At the HSE06 ΔSCF on r²SCAN+rVV10 geometries level, a Si atom (in SiH3; bonded to 3 H, and to O of the surface) of the adsorbed product of the step SiH3(NiPr2) → SiH3* + NiPr2* on TiO2(110) (rutile, clean surface) (coverage 0.87 × 10¹⁴ cm⁻²) (remark: its lab check passed, but had no case like this; the product may have lower forms) shows a core-level Si 2p3/2 binding energy (from the vacuum level of the adsorbate-free surface, calibrated to one measured line) of 107.22 eV.
At the rev-vdW-DF2 level, RhCl(PF3)2* → Rh(PF3)2* + Cl* on Rh(100) (remark: this method puts whole depositions too far uphill; a bond is so stretched that an adsorbate may be little more than its pieces; a ligand is bound by another atom than usual) shows a reaction energy (each species adsorbed separately) of -0.36 eV.
According to r²SCAN+rVV10, an isolated Cr adatom on W(100) (remark: functionals disagree on its spin; the slab's magnetism may be an artefact) has a distance to the nearest W atom (at the easiest hop's saddle) of 2.66 Å, a height above the clean surface's outermost atom (at the easiest hop's saddle) of 1.98 Å, a Bader charge (at the easiest hop's saddle) of 0.27 e and a magnitude of its Hirshfeld spin moment (at the easiest hop's saddle) of 4.33 μB.
At the HSE06//r²SCAN+rVV10 level, GaN(0001) with F at three quarters of a monolayer relative to the top Ga layer (1.05 nm² surface cell) (remark: the polar slab has an unscreened field) shows a highest occupied level of the slab's upper half (relative to vacuum) of -8.98 eV and a lowest unoccupied level of the slab's upper half (relative to vacuum) of -4.97 eV.
According to LAK on r²SCAN geometries, an O atom (bonded to 1 Ga and 2 Zn; 3.20 Å from the defect) at interstitial H (charge -1; as H on metal; nearest metals Zn at 1.6 Å, Zn at 1.9 Å, Ga at 2.5 Å, Zn at 2.6 Å and Ga at 3.0 Å) in amorphous In-Ga-Zn oxide (In:Ga:Zn = 1:1:2) (remark: such values missed their lab check; a learned potential made the glass; usually not the lowest form at this charge) has a quadrupole coupling C_Q of ¹⁷O of 3.69 MHz.
At the DFT-r2SCAN level, Ag at the Σ5 (001) twist grain boundary in fcc Ir (one solute atom per 0.74 nm²) (remark: only its sign was checked against measurements) shows a Rice-Wang change in the work of separation per solute atom (negative if embrittling) (solute at its most stable site on either fracture surface) of -1.08 eV and a change in the work of separation per area (solute at its most stable site on either fracture surface) of -0.23 J/m².
At the r²SCAN+rVV10 level, the reaction HF(g) → F(surface) + 1/2 H2(g) on hexagonal 4H-SiC(11-20), initially bare, with F adsorbed at 22.4 per nm² (1.07 nm² surface cell) (remark: this method missed its lab check on metals; a rebuilt layer, which a real surface needn't reach) shows a mean reaction energy (from zero up to this coverage) of -1.41 eV.
At the DFT-HSE06 level, the Zr_C defect in cubic diamond (carbon) (charge +1, spin 1/2, about Cs symmetry, nucleus: C with 3 C at 1.46 to 1.53 Å and 1 Zr at 1.90 Å, with the most spin, mean of 2 alike) shows a principal ¹³C hyperfine value (smallest in size) of 3.77 MHz, a principal ¹³C hyperfine value (middle in size) of 4.08 MHz, a principal ¹³C hyperfine value (largest in size) of 102 MHz and a core-polarization part of the isotropic ¹³C hyperfine coupling of -38.4 MHz.